Calculated properties

| Compound | Symmetry | System | Theory | Result |
|---|---|---|---|---|
| BaGa2H2 | P-3m1 | F substituting for H, 1 in 12 | GGA-PBE | lattice parameter a 4.563 Å; length of lattice vector c 5.000 Å; mean distance between the dopant and the closest atom 2.136 Å; lattice volume change on a per-atom basis 1.708 % |
| Cd2SbTaAs4 | Pmm2 | Se substituting for As (next to 2 Cd and 2 Sb), 1 in 16 | rev-vdW-DF2 | calculated occupied-unoccupied gap 0.000 eV |